Simulation summary

We ran WC on ordered Mg₀.₅Cd₀.₅Se in P4̄m2 and found that its volume is 28 A^3/atom.
When intermetallic PtAg in Fddd is calculated with r2SCAN meta-GGA, the volume is 16 A^3/atom.